Simulation summary

r2SCAN meta-GGA run on RhSrBaH5 (space group Imm2, #44), +1.2% axial strain in the [100] direction finished: calculated smallest direct gap = 0.856 eV
evGW0@r²SCAN run on ordered In0.4Ga0.6As (space group Imm2, #44), biaxial ε∥ = +2%, (001) plane finished: calculated smallest direct gap = 0.622 eV [measured: In0.4Ga0.6As (alloy, F-43m): band gap = 0.9 eV (polycrystal, direct, n-type, extrapolated to 0 K, optical absorption)]
DD-RSH-CAM run on scheelite-type VYO4 (space group I4_1/a, #88), -4.5% strain along the [001] axis, no transverse cell relaxation finished: calculated smallest direct gap = 5.745 eV [measured: unstrained VYO4 (I41/amd): band gap = 3.7 eV (host lattice of activated phosphor)]
mBJ run on Ba3As2S8 (space group P-3m1, #164), (0001)-plane biaxial strain: +1.5%, cell clamped out of plane finished: calculated smallest direct gap = 2.247 eV
HSE06 hybrid DFT run on Hf2LaNaO6 (space group R3, #146) finished: calculated smallest direct gap = 5.864 eV
HSE12 run on In8As7Sb (space group P-4m2), +2.4% biaxial strain in the (001) plane finished: calculated smallest direct gap = 0.273 eV
DFT-LDA run on Al4Ga2P3Sb3 (space group Pmm2, #25) finished: calculated smallest direct gap = 0.392 eV
r²SCAN0 run on Pt2Sn2TiSe10 (space group P3m1, #156) (remark: doubtful) finished: calculated smallest direct gap = 1.044 eV
EV93 run on ordered Cd0.25Zn0.75Te (space group I-42m, #121) finished: calculated smallest direct gap = 1.695 eV
HSE06 hybrid DFT run on AlIn5As4Sb2 (space group Pmm2, #25), +5.4% shear deformation between [010] and [100] finished: calculated smallest direct gap = 0.179 eV
HSE06 hybrid DFT run on TaNa3F8 (space group C2/c, #15), under 6 GPa finished: calculated smallest direct gap = 6.813 eV
GW (G0W0@HSE06) run on C8H6F3NO (space group P-1, #2), under 1.5 GPa finished: calculated smallest direct gap = 6.115 eV
HSE12s run on InCd2NaSe4 (space group I-42m, #121), constrained to the AgCd2InSe4 lattice finished: calculated smallest direct gap = 2.229 eV
HSE06 hybrid DFT run on ZrIn2Cl6 (space group P-3m1, #164) finished: calculated smallest direct gap = 3.831 eV
HSE06 hybrid DFT run on ordered AgSr0.5Ca0.5MgSiN3 (space group C2, #5) finished: calculated smallest direct gap = 2.695 eV, hole mass (harmonic mean over directions) = 1.326 m_e
GGA-PBEsol run on ordered Ba0.5Sr0.5Nb2O6 (space group P2/m, #10), biaxial ε∥ = -2.4%, (100) plane finished: calculated smallest direct gap = 3.270 eV [measured: unstrained Ba0.5Sr0.5Nb2O6 (alloy, P4bm): smallest direct gap = 4.4 eV (photoelectrolysis quantum efficiency)]
optB86b-vdW run on InSO3H (space group P-1, #2), constrained to the InSeO3H lattice finished: calculated smallest direct gap = 1.373 eV
DFT-LDA run on C16H6N4O4 (space group P2_1, #4) finished: calculated smallest direct gap = 1.403 eV
DD-r²SCANH run on C8H6Te2 (space group P2_1/c, #14) finished: calculated smallest direct gap = 3.779 eV
B1WC run on GaBN2 (space group P-4m2, #115), -1% axial strain in the [110] direction finished: calculated smallest direct gap = 4.822 eV
evGW0@r²SCAN run on CdIn2SiO6 (space group R3), +1.5% uniaxial strain along [0001] finished: calculated smallest direct gap = 2.912 eV
HSE06 hybrid DFT run on Al4InBAs6 (space group Cm, #8), constrained to the InAl4BP6 lattice finished: calculated smallest direct gap = 1.026 eV, median energy of the optical transitions = 5.564 eV
TPSSh run on Ca4BiS2Cl (space group I4/mmm) finished: calculated smallest direct gap = 1.811 eV
M08-SO run on Kr (space group Fm-3m, #225), under 8 GPa finished: calculated smallest direct gap = 10.76 eV [measured: Kr (solid, Fm-3m) at ambient pressure: band gap = 11.6 eV (single crystal)]